r²SCAN+SOC run on ScCuGa2 (Cmcm), (010) surface, 9.6 Å film (remark: doubtful: it includes the strain energy of another functional's geometry) finished: specific surface energy = 1.24 J m⁻²
optB88-vdW run on Ti3Fe2Ga (P4/mmm), (1 1 0) slab, d_slab = 8.2 Å (remark: doubtful: it includes the strain energy of another functional's geometry) finished: specific surface energy = 2.12 J m⁻²
DFT-HSE06 run on Y3Cu4Zn2 (C2/m), (110) surface, 15.5 Å film (remark: doubtful: it includes the strain energy of another functional's geometry) finished: specific surface energy = 1.17 J m⁻²
DFT-r2SCAN run on MgInBr3 (Pnma), (0 0 1) slab, d_slab = 7.6 Å finished: specific surface energy = 0.08 J m⁻²
SCAN+rVV10 run on Mg6Ga5Al (Immm), (0 0 1) slab, d_slab = 19.2 Å (remark: doubtful: it includes the strain energy of another functional's geometry) finished: specific surface energy = 0.88 J m⁻²
vdW-DF3-opt1 run on Ta7Ir6 (R-3m), (10-11) slab, d_slab = 13.4 Å (remark: doubtful: it includes the strain energy of another functional's geometry) finished: specific surface energy = 3.08 J m⁻²
DFT (LDA) run on ZrCuGeAs (P4/nmm), (100) surface, 3.7 Å film (remark: doubtful: it includes the strain energy of another functional's geometry) finished: specific surface energy = 1.58 J m⁻²
AM05 run on Ti3Mo2Zn (P4/mmm), (1 0 1) slab, d_slab = 12.0 Å (remark: doubtful: it includes the strain energy of another functional's geometry) finished: specific surface energy = 2.58 J m⁻²
DFT-HSE06 run on RuCo2Al (Fm-3m), (110) surface, 8.2 Å film (remark: doubtful: it includes the strain energy of another functional's geometry) finished: specific surface energy = 2.34 J m⁻²
DFT-HSE06 run on Ga2MnWO8 (Cmmm), (1 0 0) slab, d_slab = 9.5 Å (remark: doubtful: it includes the strain energy of another functional's geometry) finished: specific surface energy = 1.67 J m⁻²
SevenNet-l3i5+D3(BJ) (machine-learned potential) run on CaGeO3 (R-3), (11-20) slab, d_slab = 10.3 Å finished: specific surface energy = 1.00 J m⁻²
DFT (LDA) run on KAuSe (Cmcm), (0 1 0) slab, d_slab = 12.2 Å (remark: doubtful: it includes the strain energy of another functional's geometry) finished: specific surface energy = 0.26 J m⁻²
HSEsol run on Ca4Mg3 (R-3), (11-20) surface, 14.9 Å film (remark: doubtful: it includes the strain energy of another functional's geometry) finished: specific surface energy = 0.63 J m⁻²
DFT-HSE06 run on RhNi2Te6 (P-31m), (10-10) slab, d_slab = 11.6 Å (remark: doubtful: it includes the strain energy of another functional's geometry) finished: specific surface energy = 0.65 J m⁻²
r²SCAN+rVV10 run on Mo4Cr3 (I4/mmm), (1 0 0) slab, d_slab = 7.5 Å finished: specific surface energy = 3.69 J m⁻²
DFT-PBEsol run on BeZnTe2 (Pmc21), (0 1 0) slab, d_slab = 7.1 Å finished: specific surface energy = 0.35 J m⁻²